compound	symmetry	system	functional	NH3 adsorption energy at a metal or metalloid cation site [eV]
orthorhombic Gd2TiO5(210) surface	-	-	r2SCAN+U	-1.07
Ac6NpO12(0001) surface	R-3	-	r²SCAN	-0.63
Zr2TiSiO8(10-1) surface	P2	-	r²SCAN	-1.59
K2MgWO2(PO4)2(010) surface	P1	on: cation	r²SCAN	-1.73